{"formula": "trigonal Ru3Co4Sn2", "sg": "P-3m1", "case": "cell parameters taken from Fe3Co4Sn2", "xc": "HSE06", "computed band gap [eV]": 0.0}